Computed values

| Crystal | System | Method | Remark | Result |
|---|---|---|---|---|
| clean Co(0001) surface | reaction HfCp2Cl2 → C10H9Cl2Hf* + H* (by C-H scission; HfCp2Cl2 = dichlorobis(cyclopentadienyl)hafnium), simulation cell cross-section 0.84 nm² | r²SCAN+rVV10 | - | dTS(C–H) of the bond cleaved in the reaction 1.52 angstrom; lower limit on the imaginary-mode wavenumber at the TS 796 cm^-1 |
| clean Ru(0001) surface | reaction Mn(EtCp)2 → C14H17Mn* + H* (by C-H scission; Mn(EtCp)2 = bis(ethylcyclopentadienyl)manganese), simulation cell cross-section 1.01 nm² | r²SCAN+rVV10 | crowded by its periodic images | dTS(C–H) of the bond cleaved in the reaction 1.54 angstrom; lower limit on the imaginary-mode wavenumber at the TS 853 cm^-1; ΔE_ZPE of the transition state with respect to the isolated reactants -0.24 eV |
| clean Cu(110) surface | reaction Ru(tmm)(CO)3 → C7H5O3Ru* + H* (by C-H scission; Ru(tmm)(CO)3 = tricarbonyl(trimethylenemethane)ruthenium), simulation cell cross-section 1.08 nm² | r²SCAN+rVV10 | - | dTS(C–H) of the bond cleaved in the reaction 1.90 angstrom; lower limit on the imaginary-mode wavenumber at the TS 922 cm^-1 |
| bare Pt(111) | reaction Ru(dmpd)2 → C14H21Ru* + H* (by C-H scission; Ru(dmpd)2 = bis(2,4-dimethylpentadienyl)ruthenium), 1.07 nm² cell | r²SCAN+rVV10 | its electronic state is in doubt | dTS(C–H) of the bond cleaved in the reaction 1.52 angstrom; lower limit on the imaginary-mode wavenumber at the TS 765 cm^-1; ΔE_ZPE of the transition state with respect to the isolated reactants -0.22 eV |
| clean C54-TiSi2(001) surface | reaction C2H5O* → C2H4O + H* at a full inhibitor layer of ethanol (bound by EtOH → C2H5O* + H*; 5.1 per nm²), simulation cell cross-section 1.57 nm² | r²SCAN+rVV10 | the slab has a lower form | dTS(C–H) of the bond cleaved in the reaction 1.88 angstrom; lower limit on the imaginary-mode wavenumber at the TS 284 cm^-1 |
| bare cubic TaN(100), distorted | reaction HfCpCl3 → C5H4Cl3Hf* + H* (by C-H scission, on the surface's metal atoms; HfCpCl3 = trichloro(cyclopentadienyl)hafnium), simulation cell cross-section 1.54 nm² | r²SCAN+rVV10 | the ideal slab's distortion is peculiar to this cell | dTS(C–H) of the bond cleaved in the reaction 1.40 angstrom; lower limit on the imaginary-mode wavenumber at the TS 1261 cm^-1; ΔE_ZPE of the transition state with respect to the isolated reactants -0.17 eV |